crystal; symmetry; case; theory; remark; result
ordered Si0.5Ge0.5; P21/m, no. 11; -1% biaxial strain parallel to (001); PBE; -; "directional harmonic mean hole mass ⟨1/mh*⟩⁻¹ 0.143 m_0; energy relative to the unstrained structure 2.463 meV atom⁻¹; mean biaxial stress (tension positive) -1.789 GPa"
ordered Ba0.5Sr0.5F2; R-3m, no. 166; -; PW91; doubtful; directional harmonic mean hole mass ⟨1/mh*⟩⁻¹ 4.095 m_0
Sr2TiSnO6; P4/mmm, no. 123; -; PBEsol; doubtful; directional harmonic mean hole mass ⟨1/mh*⟩⁻¹ 1.065 m_0
InGaAlN3; Cm; +3.38% shear strain between [001] and [010]; PBE; -; "directional harmonic mean hole mass ⟨1/mh*⟩⁻¹ 0.358 m_0; energy relative to the unstrained structure 4.134 meV atom⁻¹; shearing stress 3.075 GPa"
CSi3O8; C2/m, no. 12; -; revTPSS; -; directional harmonic mean hole mass ⟨1/mh*⟩⁻¹ 1.441 m_0
ordered Ga0.125Al0.875P; R3m, no. 160; -1% biaxial strain parallel to (11-20); PBEsol; -; "directional harmonic mean hole mass ⟨1/mh*⟩⁻¹ 0.356 m_0; energy relative to the unstrained structure 2.303 meV atom⁻¹; mean biaxial stress (tension positive) -1.777 GPa"
ordered Sn0.75Si0.25O2; Pmmm, no. 47; -2% biaxial strain parallel to (010); r2SCAN+rVV10; -; directional harmonic mean hole mass ⟨1/mh*⟩⁻¹ 1.740 m_0
delafossite CuInO2; R-3m; -; PBEsol; doubtful; directional harmonic mean hole mass ⟨1/mh*⟩⁻¹ 3.155 m_0
Na2SrSnO4; P-6m2, no. 187; +1.6% axial strain along [0001] at fixed cross-section; PBE; doubtful; directional harmonic mean hole mass ⟨1/mh*⟩⁻¹ 2.944 m_0
rhombohedral bismuth ferrite; R3c, no. 161; -; PBEsol; doubtful; directional harmonic mean hole mass ⟨1/mh*⟩⁻¹ 2.860 m_0
LaScO3 (lanthanum scandate); P3m1, no. 156; under an applied pressure of 2 GPa; PBEsol; -; directional harmonic mean hole mass ⟨1/mh*⟩⁻¹ 2.019 m_0
CdSiCS; P3m1, no. 156; -1.5% axial strain along [0001] at fixed cross-section; PBEsol; -; "directional harmonic mean hole mass ⟨1/mh*⟩⁻¹ 0.485 m_0; energy relative to the unstrained structure 3.837 meV atom⁻¹; σ_uniaxial (tensile > 0) -5.139 GPa"
ordered Ba0.5Sr0.5TiO3; P4/mmm, no. 123; in the BaSrHf2O6 lattice; r²SCAN; doubtful; directional harmonic mean hole mass ⟨1/mh*⟩⁻¹ 1.319 m_0
ordered In0.5Al1.5O3; R-3, no. 148; -; r2SCAN+D3(BJ); -; directional harmonic mean hole mass ⟨1/mh*⟩⁻¹ 1.960 m_0
In5AlP6; Pm; -; PBE; -; directional harmonic mean hole mass ⟨1/mh*⟩⁻¹ 0.155 m_0
Ge4NF4Cl; Cm, no. 8; -; rVV10; doubtful; directional harmonic mean hole mass ⟨1/mh*⟩⁻¹ 1.524 m_0
zinc blende aluminum nitride; -; +1% biaxial strain parallel to (111); WC; -; directional harmonic mean hole mass ⟨1/mh*⟩⁻¹ 0.637 m_0
ordered Ga0.5Al0.5P; Pmc21, no. 26; +1.12% shear, axes [010] and [001]; PBE+SOC; -; directional harmonic mean hole mass ⟨1/mh*⟩⁻¹ 0.383 m_0
Li6MgCl8 Suzuki phase; -; -; PBEsol; doubtful; directional harmonic mean hole mass ⟨1/mh*⟩⁻¹ 1.201 m_0
NaLaHf2O6; Fm-3m; -; PBE; doubtful; directional harmonic mean hole mass ⟨1/mh*⟩⁻¹ 1.500 m_0
ordered Ga0.8Al0.2N; I-4m2, no. 119; +1.5% biaxial strain parallel to (100); MS2; -; directional harmonic mean hole mass ⟨1/mh*⟩⁻¹ 0.382 m_0
SnO2; P63/mmc; -; PBE; doubtful; directional harmonic mean hole mass ⟨1/mh*⟩⁻¹ 3.490 m_0
BiBr (bismuth monobromide); C2/m, no. 12; -; r2SCAN+D3(BJ); -; directional harmonic mean hole mass ⟨1/mh*⟩⁻¹ 0.457 m_0
ordered Hf0.5Ti0.5O2; Pmc21, no. 26; -; PBEsol; -; directional harmonic mean hole mass ⟨1/mh*⟩⁻¹ 3.724 m_0
ordered Sc0.6In0.2Al0.2N; I4mm, no. 107; -; PBEsol; doubtful: the gap is so narrow that the bands may be inverted; directional harmonic mean hole mass ⟨1/mh*⟩⁻¹ 0.333 m_0
Ga2AlN3; P3m1, no. 156; -1.5% biaxial strain parallel to (0001); PBEsol; -; "directional harmonic mean hole mass ⟨1/mh*⟩⁻¹ 0.600 m_0; energy relative to the unstrained structure 7.183 meV atom⁻¹; mean biaxial stress (tension positive) -6.954 GPa"
vacancy-ordered double perovskite Cs2SnCl6; Fm-3m; -; PBE+D3(BJ); doubtful; directional harmonic mean hole mass ⟨1/mh*⟩⁻¹ 2.287 m_0
Hf2TiO6; Immm; -; r²SCAN; doubtful; directional harmonic mean hole mass ⟨1/mh*⟩⁻¹ 0.670 m_0
ZrTi3O8; P2/m; +3% biaxial strain in the (100) plane, other dimensions held; GFN1-xTB (tight binding); -; "directional harmonic mean hole mass ⟨1/mh*⟩⁻¹ 0.951 m_0; energy relative to the unstrained structure 18.00 meV atom⁻¹; mean biaxial stress (tension positive) 9.061 GPa"
GeSi3O8; P2/m; +2% biaxial strain in the (001) plane, other dimensions held; GLLB-SC; -; directional harmonic mean hole mass ⟨1/mh*⟩⁻¹ 1.673 m_0
Ba2Bi2O5; P21/c, no. 14; -; WC; doubtful; directional harmonic mean hole mass ⟨1/mh*⟩⁻¹ 1.135 m_0
GeCSe4; C2/m; -; PBEsol; doubtful; directional harmonic mean hole mass ⟨1/mh*⟩⁻¹ 0.147 m_0